Simulation summary

According to LDA, a neutral zinc vacancy defect in alpha-PbO2-type F$_2$Zn (F-rich environment, 24 atoms per supercell) (remark: doubtful: it includes the strain energy of another functional's geometry) has an energy of formation of 0.4 eV.

At the PBEsol level, a neutral silicon vacancy defect (site 3 of 11) in GeSi$_{11}$ (P3m1, #156) (Si-rich environment, 48 atoms per supercell) (remark: doubtful) shows an energy of formation of 3.1 eV.